Calculated properties

PhSH adsorbed on α-cristobalite SiO2(101) with 4.9 single silanols per nm², coverage 0.61 per nm², intact
functional: r2SCAN+rVV10
shortest hydrogen bond donated by surface O-H groups, H···S distance: 2.53 Å